Simulation summary

[r2SCAN+rVV10] film of Ti9Se2(010) (Pbam) on Au(111) (Fm-3m): work of separation = 2.33 J/m², shortest distance across = 2.68 Å, contact potential = -1.22 eV
[r2SCAN+rVV10] film of NiGe(001) (Pnma) on Tc(10-11) (P6_3/mmc): work of separation = 3.79 J/m², shortest distance across = 2.41 Å, contact potential = -0.306 eV